r2SCAN predicts that InScBa₂O₆ (No. 225) has a reflectance (λ = 450 nm) of 3 %, a reflectance (λ = 550 nm) of 0.0 %, a reflectance (λ = 633 nm) of 41 % and a reflectance (λ = 650 nm) of 41 %. r2SCAN gives In₂Au₄Y₃ (No. 38) a reflectance (λ = 450 nm) of 49 %, a reflectance (λ = 550 nm) of 54 %, a reflectance (λ = 633 nm) of 57 % and a reflectance (λ = 650 nm) of 58 %. r2SCAN+rVV10 predicts that La₆As₂Te₃S (No. 12) has a reflectance (λ = 450 nm) of 26 %, a reflectance (λ = 550 nm) of 23 %, a reflectance (λ = 633 nm) of 15 % and a reflectance (λ = 650 nm) of 13 %. r2SCAN predicts that GaRuFe₂ (No. 123) has a reflectance (λ = 450 nm) of 53 %, a reflectance (λ = 550 nm) of 60 %, a reflectance (λ = 633 nm) of 61 % and a reflectance (λ = 650 nm) of 61 %. r2SCAN gives InRh₆Y₅ (No. 71) a reflectance (λ = 450 nm) of 34 %, a reflectance (λ = 550 nm) of 42 %, a reflectance (λ = 633 nm) of 52 % and a reflectance (λ = 650 nm) of 53 %. r2SCAN predicts that Y4Cu3In (R-3m) has a reflectance (λ = 450 nm) of 40 %, a reflectance (λ = 550 nm) of 41 %, a reflectance (λ = 633 nm) of 45 % and a reflectance (λ = 650 nm) of 46 %. r2SCAN+rVV10 predicts that Ag2CuGeTe4 (I-4) has a reflectance (λ = 450 nm) of 27 %, a reflectance (λ = 550 nm) of 20 %, a reflectance (λ = 633 nm) of 25 % and a reflectance (λ = 650 nm) of 26 %. r2SCAN predicts that GaZn₂Ir₄Ge (No. 123) has a reflectance (λ = 450 nm) of 48 %, a reflectance (λ = 550 nm) of 47 %, a reflectance (λ = 633 nm) of 48 % and a reflectance (λ = 650 nm) of 49 %. r2SCAN gives Ir₃CoCa₂ (No. 166) a reflectance (λ = 450 nm) of 64 %, a reflectance (λ = 550 nm) of 66 %, a reflectance (λ = 633 nm) of 65 % and a reflectance (λ = 650 nm) of 66 %. r2SCAN gives IrTiGe (No. 190) a reflectance (λ = 450 nm) of 54 %, a reflectance (λ = 550 nm) of 52 %, a reflectance (λ = 633 nm) of 55 % and a reflectance (λ = 650 nm) of 55 %. r2SCAN predicts that Pt₂RhFe (No. 123) has a reflectance (λ = 450 nm) of 67 %, a reflectance (λ = 550 nm) of 67 %, a reflectance (λ = 633 nm) of 68 % and a reflectance (λ = 650 nm) of 68 %. r2SCAN+rVV10 predicts that AlPd₂MgBa₂ (No. 72) has a reflectance (λ = 450 nm) of 56 %, a reflectance (λ = 550 nm) of 57 %, a reflectance (λ = 633 nm) of 65 % and a reflectance (λ = 650 nm) of 66 %. r2SCAN gives Al₂Ga₉Ca₃ (No. 71) a reflectance (λ = 450 nm) of 66 %, a reflectance (λ = 550 nm) of 65 %, a reflectance (λ = 633 nm) of 64 % and a reflectance (λ = 650 nm) of 63 %. r2SCAN+rVV10 gives ZrF (R-3m) a reflectance (λ = 450 nm) of 39 %, a reflectance (λ = 550 nm) of 32 %, a reflectance (λ = 633 nm) of 36 % and a reflectance (λ = 650 nm) of 37 %. r2SCAN predicts that Ni₅ScAs (No. 123) has a reflectance (λ = 450 nm) of 52 %, a reflectance (λ = 550 nm) of 57 %, a reflectance (λ = 633 nm) of 65 % and a reflectance (λ = 650 nm) of 66 %. r2SCAN gives ZnIr₄La₂As₃ (No. 115) a reflectance (λ = 450 nm) of 47 %, a reflectance (λ = 550 nm) of 47 %, a reflectance (λ = 633 nm) of 48 % and a reflectance (λ = 650 nm) of 49 %. r2SCAN gives NbLaPO (No. 129) a reflectance (λ = 450 nm) of 49 %, a reflectance (λ = 550 nm) of 38 %, a reflectance (λ = 633 nm) of 33 % and a reflectance (λ = 650 nm) of 32 %. r2SCAN predicts that Sr2NiGe3 (Pmm2) has a reflectance (λ = 450 nm) of 44 %, a reflectance (λ = 550 nm) of 41 %, a reflectance (λ = 633 nm) of 46 % and a reflectance (λ = 650 nm) of 45 %. r2SCAN gives Zn₂PtPd₂ (No. 65) a reflectance (λ = 450 nm) of 52 %, a reflectance (λ = 550 nm) of 57 %, a reflectance (λ = 633 nm) of 59 % and a reflectance (λ = 650 nm) of 59 %. r2SCAN predicts that In₄Eu (No. 12) has a reflectance (λ = 450 nm) of 66 %, a reflectance (λ = 550 nm) of 65 %, a reflectance (λ = 633 nm) of 64 % and a reflectance (λ = 650 nm) of 63 %. r2SCAN predicts that NbFe4Au (F-43m) has a reflectance (λ = 450 nm) of 51 %, a reflectance (λ = 550 nm) of 60 %, a reflectance (λ = 633 nm) of 57 % and a reflectance (λ = 650 nm) of 57 %. r2SCAN predicts that AlInAuCa (No. 12) has a reflectance (λ = 450 nm) of 62 %, a reflectance (λ = 550 nm) of 55 %, a reflectance (λ = 633 nm) of 55 % and a reflectance (λ = 650 nm) of 55 %. r2SCAN predicts that SnGa₈In₆ (No. 148) has a reflectance (λ = 450 nm) of 75 %, a reflectance (λ = 550 nm) of 80 %, a reflectance (λ = 633 nm) of 81 % and a reflectance (λ = 650 nm) of 80 %. r2SCAN predicts that HfPd9Sb2 (P4/mmm) has a reflectance (λ = 450 nm) of 56 %, a reflectance (λ = 550 nm) of 61 %, a reflectance (λ = 633 nm) of 58 % and a reflectance (λ = 650 nm) of 57 %. r2SCAN gives AgIrMg₂ (No. 225) a reflectance (λ = 450 nm) of 54 %, a reflectance (λ = 550 nm) of 65 %, a reflectance (λ = 633 nm) of 70 % and a reflectance (λ = 650 nm) of 69 %. r2SCAN gives Ag₂CuPd (No. 51) a reflectance (λ = 450 nm) of 56 %, a reflectance (λ = 550 nm) of 62 %, a reflectance (λ = 633 nm) of 64 % and a reflectance (λ = 650 nm) of 65 %. r2SCAN gives La₇Sb (No. 225) a reflectance (λ = 450 nm) of 62 %, a reflectance (λ = 550 nm) of 72 %, a reflectance (λ = 633 nm) of 71 % and a reflectance (λ = 650 nm) of 72 %. r2SCAN gives Ir₃Mo₂V (No. 47) a reflectance (λ = 450 nm) of 62 %, a reflectance (λ = 550 nm) of 63 %, a reflectance (λ = 633 nm) of 60 % and a reflectance (λ = 650 nm) of 60 %. r2SCAN predicts that CuNi₂Ti (No. 59) has a reflectance (λ = 450 nm) of 55 %, a reflectance (λ = 550 nm) of 58 %, a reflectance (λ = 633 nm) of 59 % and a reflectance (λ = 650 nm) of 58 %. r2SCAN predicts that PdSn (P63/mmc) has a reflectance (λ = 450 nm) of 58 %, a reflectance (λ = 550 nm) of 66 %, a reflectance (λ = 633 nm) of 63 % and a reflectance (λ = 650 nm) of 62 %. r2SCAN predicts that Ga₄Ag₈Ca (No. 139) has a reflectance (λ = 450 nm) of 70 %, a reflectance (λ = 550 nm) of 74 %, a reflectance (λ = 633 nm) of 74 % and a reflectance (λ = 650 nm) of 73 %. r2SCAN gives Rh₅Hf₄Ca (No. 123) a reflectance (λ = 450 nm) of 33 %, a reflectance (λ = 550 nm) of 37 %, a reflectance (λ = 633 nm) of 50 % and a reflectance (λ = 650 nm) of 51 %.